First-principles data

We ran r2SCAN on K3BS3 [P2_1/c] and found that its bulk modulus is 16 GPa.